DFT results

| compound | symmetry | system | theory | remark | result | experiment |
|---|---|---|---|---|---|---|
| Sc2O3 | P63/mmc | - | r²SCAN+D3(BJ) | - | E$_{f}$ -3.78 eV/atom | Sc2O3 (cubic, Ia-3): formation enthalpy = -1908 kJ/mol (298 K) |
| rhombohedral ordered Sn$_{0.7}$Si$_{0.3}$ | R3m | - | BEEF-vdW | - | E$_{f}$ 0.13 eV/atom | - |
| orthorhombic ordered AlP$_{0.2}$As$_{0.8}$ | Imm2 | - | HSE06 | - | calculated electronic band gap 2.10 eV | - |
| orthorhombic C$_{2}$Hf$_{3}$N$_{2}$Ti | Cmmm | - | PBEsol | - | Debye temperature derived from elastic moduli 605.4 K | - |
| cubic CLiSc | F$\bar{4}$3m | - | SCAN | - | directionally averaged hole effective mass (harmonic mean) 0.999 m_0 | - |
| rhombohedral ordered AlP$_{0.875}$As$_{0.125}$ | R3m | - | PBEsol | - | calculated lowest direct bandgap 2.122 eV | - |
| TiZrGe | I4/mmm | - | PBEsol | - | cell volume per atom 17.8 A^3/atom | - |
| tetragonal AlK$_{2}$Te$_{4}$Tl | I$\bar{4}$2m | - | PBEsol | - | lowest ω$_{opt}$(Γ) (< 0 if imaginary) 38.99 cm⁻¹ | - |
| rhombohedral GaLa$_{2}$Te | R$\bar{3}$m | - | HSE06 | - | density of states within about 0.2 eV of the Fermi energy 0.460 states/eV per atom; ⟨v$_{F}$⟩ 4.938 10⁵ m/s | - |
| hexagonal Li$_{5}$Se | P$\bar{6}$2m | on the lattice of Ag5Se | PBEsol | - | density of states within about 0.2 eV of the Fermi energy 0.327 states/eV per atom; directionally averaged bare plasma frequency 3.019 eV; bare in-plane plasma frequency ω$_{p}$,ab 2.779 eV; c-axis unscreened plasma energy 3.450 eV; orientation-averaged ρλ product 25.20 10⁻¹⁶ Ω m²; resistivity–mean free path product in the basal plane 29.25 10⁻¹⁶ Ω m² | - |
| hexagonal FeNiP | P$\bar{6}$2m | +3.6% shear strain between [11-20] and [0001] | MS0 | - | density of states within about 0.2 eV of the Fermi energy 0.381 states/eV per atom; spin polarisation in the vicinity of the Fermi level 12.16 %; maximum spin magnetic moment on a single atom 1.871 μB | - |
| HfZrO4 | P21/m | - | r2SCAN | - | cell volume per atom 11.6 A^3/atom | - |
| orthorhombic GeSe$_{2}$ | C222$_{1}$ | - | PBEsol | without LO-TO splitting | highest-frequency Γ mode without LO–TO splitting 286 cm⁻¹ | - |
| rhombohedral Al$_{4}$As$_{2}$InP$_{3}$ | R3m | at 1.5 GPa | r2SCAN | - | cell parameter a 3.965 Å; lattice parameter c 48.59 Å; mass density 3.504 g/cc; ⟨d$_{NN}$⟩ 2.388 Å | - |
| orthorhombic Pd$_{3}$V | Fmmm | - | r2SCAN | - | cell parameter a 5.451 Å; unit-cell parameter b 5.453 Å; lattice parameter c 7.786 Å; mass density 10.62 g/cc; ⟨d$_{NN}$⟩ 2.726 Å; average nearest-neighbor distance around Pd (CN = 12) 2.735 Å | - |
| monoclinic Al$_{2}$As$_{2}$GaSb | Pm | - | MACE-MPA-0 (machine-learned potential) | without LO-TO splitting | highest-frequency Γ mode without LO–TO splitting 329 cm⁻¹ | - |